DFT results

formula, space group, case, method, remark, result, measured
RhSb₃S₈, R-3m, calculated at 600 K, r2SCAN+rVV10, "metallic, and in good metals electrons carry most of the heat; the lattice part leaves out scattering by electrons, so may be too high", lattice thermal conductivity within one 100 nm grain (a) 3.1 W/(m K); lattice thermal conductivity within one 100 nm grain (b) 3.1 W/(m K); lattice thermal conductivity within one 100 nm grain (c) 0.54 W/(m K), -
PdSe₂O₅, C2/c, mobile electrons, HSE06 + spin-orbit coupling, -, highest power factor over relaxation time (300 K) 10 ×10¹⁰ W/(m K² s); highest power factor over relaxation time (600 K) 19 ×10¹⁰ W/(m K² s); highest power factor over relaxation time (900 K) 23 ×10¹⁰ W/(m K² s), -
ordered Sr₀.₅Ca₀.₅F₂, R-3m, p-type carriers, r2SCAN + spin-orbit coupling, -, Seebeck coefficient at 300 K (doping 1e+18 per cm³) 764 μV/K; Seebeck coefficient at 300 K (doping 1e+19 per cm³) 566 μV/K; Seebeck coefficient at 300 K (doping 1e+20 per cm³) 368 μV/K; Seebeck coefficient at 300 K (doping 1e+21 per cm³) 179 μV/K, -
BaMn(PO4)F2, P21/c, at 300 K, r2SCAN+U, -, frequency below which heat is carried in 100 nm grains (50%) 66 cm-1; frequency below which heat is carried in 100 nm grains (90%) 337 cm-1, -
Ni₃Fe₄(PO₄)₆, P-1, -, r2SCAN+U, -, energy of formation -2.1 eV/atom, -
CeOs4P12, Im-3, at 600 K, r²SCAN, -, median free path (heat carriers) 63 nm; median speed (heat carriers) 3.5 km/s; median lifetime (heat carriers) 19 ps, -
CuPt-ordered GaAs₀.₅P₀.₅, -, calculated at 300 K, r²SCAN, -, lattice thermal conductivity (a) 43 W/(m K); lattice thermal conductivity (b) 43 W/(m K); lattice thermal conductivity (c) 39 W/(m K), "GaAs0.5P0.5 (alloy, F-43m): thermal conductivity 0.14 W/(cm K) (polycrystal, 273 K, Te-, Se- or Si-doped, n = 2-4e18 cm-3)"
KNaZnO2, C2/c, -, r²SCAN, -, rms displacement along one axis at 0 K (K) 0.067 Å; rms displacement along one axis at 0 K (Na) 0.062 Å; rms displacement along one axis at 0 K (Zn) 0.044 Å; rms displacement along one axis at 0 K (O) 0.064 Å, -
MgNiF₅, P2₁/c, calculated at 300 K, r2SCAN+U, -, frequency below which heat is carried (50%) 59 cm-1; frequency below which heat is carried (90%) 180 cm-1, -
ScMn2Ga5, I4/mmm, "Sc 2p core level, reference: scandium, in space group 194", r²SCAN, -, binding energy from the Fermi level 398.26 eV; binding energy shift -0.04 eV; initial state part of the shift -0.27 eV; screening part of the shift 0.24 eV, -
neodymium orthoantimonate (NdSbO₄), P2₁/c, -, r²SCAN, -, strongest Raman line 720 cm-1; strongest Raman line percent of area 22; strongest Raman line efficiency 150 ×10⁻⁹ per cm per sr; total Raman efficiency 660 ×10⁻⁹ per cm per sr; mean electronic permittivity 4.14, -
cubic struvite analogue CsMgAsO₄·6H₂O, -, mobile electrons, r2SCAN + spin-orbit coupling, -, highest power factor over relaxation time (300 K) 3.0 ×10¹⁰ W/(m K² s); highest power factor over relaxation time (600 K) 8.2 ×10¹⁰ W/(m K² s); highest power factor over relaxation time (900 K) 15 ×10¹⁰ W/(m K² s), -
YbCd2, P63/mmc, -, r²SCAN, -, highest phonon frequency 176 cm-1; mean phonon frequency 83 cm-1; Debye temperature of the mean phonon frequency 160 K; widest phonon gap 0 cm-1; zero point energy 15.5 meV/atom; isochoric specific heat at 298 K 0.185 J/(g K), -
CaAsP, C2, -, r²SCAN, -, largest Pockels coefficient 1.42 pm/V; largest n3r 62.2 pm/V; largest n3r over the permittivity along the field 3.44 pm/V, -
ZnScF₅, C2/c, p-type carriers, HSE06 + spin-orbit coupling, -, Seebeck coefficient at 600 K (doping 1e+18 per cm³) 745 μV/K; Seebeck coefficient at 600 K (doping 1e+19 per cm³) 547 μV/K; Seebeck coefficient at 600 K (doping 1e+20 per cm³) 350 μV/K; Seebeck coefficient at 600 K (doping 1e+21 per cm³) 163 μV/K, -
SrCrAsO6, P312, -, r2SCAN+U, -, theoretical band gap 0.7 eV, -
Y2TeSe2, Immm, -, r2SCAN+rVV10, -, highest phonon frequency 261 cm-1; highest longitudinal phonon frequency at gamma 261 cm-1; mean phonon frequency 130 cm-1; Debye temperature of the mean phonon frequency 249 K; widest phonon gap 0 cm-1; zero point energy 24.1 meV/atom, -
ZnCN2, I-42d, -, r²SCAN, -, electron Frohlich coupling 2.11; electron polaron binding 117 meV; electron polaron mass 1.2 m_e; mean longitudinal polar phonon 54 meV, -
TiGeO₄, Cmmm, calculated at 300 K, r²SCAN, -, frequency below which heat is carried in 100 nm grains (50%) 179 cm-1; frequency below which heat is carried in 100 nm grains (90%) 370 cm-1, -
H-type lanthanum pyrosilicate, -, -, r²SCAN, -, rms displacement along one axis at 298 K (La) 0.077 Å; rms displacement along one axis at 298 K (Si) 0.069 Å; rms displacement along one axis at 298 K (O) 0.091 Å, -
YbIn, Pm-3m, -, r²SCAN, -, highest mode slope 4.1 cm-1/GPa; highest mode Gruneisen parameter 1.70; least Gruneisen parameter of modes from 50 cm-1 1.7; bulk modulus 47 GPa, -
magnesium boronitride (Mg₃BN₃), P6₃/m, calculated at 300 K, r²SCAN, -, lattice thermal conductivity 14 W/(m K); isotopically pure lattice thermal conductivity 14 W/(m K); lattice thermal conductivity in 100 nm grains 8.5 W/(m K); lattice thermal diffusivity 5.2 mm²/s; isochoric heat capacity 2.68 MJ/(m³ K); heat capacity weighted anharmonic linewidth percent of frequency 1.2, -
BaBiO₂(NO₃), Cm, -, r²SCAN, -, strongest infrared line 1419 cm-1; strongest infrared line's intensity 1358 km/mol; total infrared intensity 5132 km/mol; highest polar longitudinal frequency 1478 cm-1, -
AgCdInS₃, Cm, -, r2SCAN and r2SCAN+rVV10, -, static permittivity 10, -